{"formula": "Y diffusion along the coincidence-site-lattice interface between Rh(111) and Al-terminated α-Al2O3(0001)", "case": "3:1 lattice match, 30° rotation, strains of -2.2% and -2.2% in Al2O3", "xc": "GGA-PBEsol", "remark": "the same calculation in r2SCAN missed its lab check; an idealized interface; the cell's two interfaces act on each other across the thin layer", "energy difference between substitutional Y and the most stable state of Y there [eV]": 0.01, "excess energy of the Y_Rh–V_Rh defect complex over the most favorable Y state there [eV]": 0.00}